Simulation summary

Compound, Case, Theory, Remark, Charge state with the lowest formation energy at every Fermi level in the In0.5Ga0.5As gap [e]
a Ga dangling bond (backed by two As and one O) with added OH near the interface of Al2O3 on cation-terminated In0.5Ga0.5As(001), "0.3 Å into the In0.5Ga0.5As from interface 2, the lower cation-terminated (001) face of In0.5Ga0.5As against Al2O3", r²SCAN, one site in one model; shallow levels aren't counted; a lower structure may be missing; the passivant also bonds to other atoms, 0.00